First-principles data

r2SCAN+rVV10 run on AlB4N5 (space group R3m), -1% isotropic strain within the (0001) plane finished: theoretical smallest direct gap = 4.471 eV
DFT-r2SCAN run on Zr4CdGa (space group I422), -2% uniaxial strain along [110] finished: density of states within about 0.2 eV of the Fermi level = 1.152 states/eV per atom, energy relative to the unstrained cell = 2.270 meV/atom, uniaxial stress, positive in tension = -1.383 GPa
DFT-r2SCAN run on MgLa2TlN (space group P4/mmm) finished: bulk modulus = 73 GPa
PET-MAD-S 1.6 (machine-learned potential) run on Al4Sb3As (space group R-3m) (remark: without LO-TO splitting) finished: highest zone-center phonon = 272 cm⁻¹
DFT-HSE06 run on OsSmGe3 (space group I4mm) finished: magnetic moment = 1.1 μB per atom
PBEsol+D3(BJ) run on Ca3BAsO3 (space group P63/mmc) finished: theoretical band gap = 2.2 eV
EAM (force field) run on WMo5 (space group P4/mmm) finished: volume = 16 Å³ per atom
PBE0 run on KSeBiS (space group Cm) (remark: doubtful: the cell is unstable against strain in DFT) finished: bulk modulus = 12 GPa